Task: estimate the r²SCAN on r²SCAN+rVV10 geometries result for a C atom (bonded to 3 H and N; one of 2 alike) of intact adsorbed SiMe3(NMe2) on unfunctionalized (0001) face of hexagonal La2O3 (adsorbed at an areal density of 0.83/nm²).
Answer: ground-state Bader charge of C 0.28 e and highest minus lowest initial-state C 1s core-level shift (CLS) among like atoms 0.06 eV

Q: What does r²SCAN on r²SCAN+rVV10 geometries give for a C atom (bonded to 3 C and Sr; one of 10 alike) of intact adsorbed Sr(C5Me5)2 on α-cristobalite SiO2 (101) with silanol number α_OH = 4.9 nm⁻² (single silanols) (adsorbed at an areal density of 0.61/nm²) (remark: at best metastable, as a reacted form is lower)?
A: The ground-state Bader charge of C is -0.17 e, the q_Bader(C) with the core hole (hole charge included) is -1.27 e, the ΔN_Bader of the adsorbate (core-hole state minus ground state, overestimates charge transfer) is 0.06 and the highest minus lowest initial-state C 1s core-level shift (CLS) among like atoms is 0.41 eV.